Computed values

Compound, System, Method, Remark, ¹⁷O C_Q [MHz], η (EFG)
am-InGaZnO₄, "O atom (bonded to 3 In and 1 Ga; 3.79 Å from the defect) at interstitial H (charge -1; as a hydroxyl; nearest metals Zn at 2.3 Å, Ga at 2.5 Å, Zn at 2.8 Å, Ga at 2.9 Å and Ga at 3.2 Å)", DFT (r2SCAN), "such values missed their lab check; a learned potential made the glass; it may ionize in a larger cell; metals trap two of the electrons, and in HSE06 such forms are almost never as stable as charge +1; includes a lasting rearrangement of the glass; the sign means little, as η is near 1", -2.09, 0.99